optB88-vdW gives the (111) surface of Li2PtH6 (Fm-3m) (11.4 Å film) (remark: doubtful: it includes the strain energy of another functional's geometry) a surface energy of 0.30 J m-2. r²SCAN+SOC predicts that the (100) facet of Sr2Pt2Sn intermetallic (C2/c) (slab thickness = 9.8 Å) (remark: doubtful: it includes the strain energy of another functional's geometry) has a surface energy of 0.83 J m-2. N12-SX predicts that the (010) surface of AgInTe2 (Pna21) (4.5 Å film) (remark: doubtful: it includes the strain energy of another functional's geometry) has a surface energy of 0.19 J m-2. HSE06 predicts that the (100) surface of Ca3PdZn8 (C2/m) (8.7 Å film) (remark: doubtful: it includes the strain energy of another functional's geometry) has a surface energy of 0.80 J m-2. r²SCAN gives the (100) facet of Lu2Cu2In intermetallic (P4/mbm) (slab thickness = 10.9 Å) a surface energy of 1.50 J m-2. r²SCAN predicts that the (100) facet of scandium cobalt iron germanide (ScCoFeGe2) (I-4m2) (slab thickness = 5.8 Å) (remark: doubtful: the cell isn't fully relaxed) has a surface energy of 1.74 J m-2. PET-OMat-S (machine-learned potential) predicts that the (001) facet of potassium sodium zinc oxide (KNaZnO2) (C2/c) (slab thickness = 4.4 Å) has a surface energy of 0.37 J m-2. LDA predicts that the (101) facet of yttrium scandium arsenide (YScAs) (P4/nmm) (slab thickness = 14.4 Å) (remark: doubtful: it includes the strain energy of another functional's geometry) has a surface energy of 1.78 J m-2. AM05 gives the (11-20) facet of Pd2NiAu intermetallic (R-3m) (slab thickness = 8.3 Å) (remark: doubtful: it includes the strain energy of another functional's geometry) a surface energy of 1.86 J m-2. r²SCAN+rVV10 predicts that the (11-20) facet of tantalum tungsten molybdenum phosphide (Ta2WMoP4) (P-6m2) (slab thickness = 6.5 Å) has a surface energy of 2.83 J m-2. LDA gives the (100) facet of rubidium sodium tantalum selenide (RbNa2TaSe4) (I-42m) (slab thickness = 15.1 Å) (remark: doubtful: it includes the strain energy of another functional's geometry) a surface energy of 0.22 J m-2. r²SCAN predicts that the (10-10) facet of Ba2MgSn6 intermetallic (P-3m1) (slab thickness = 12.0 Å) has a surface energy of 0.41 J m-2.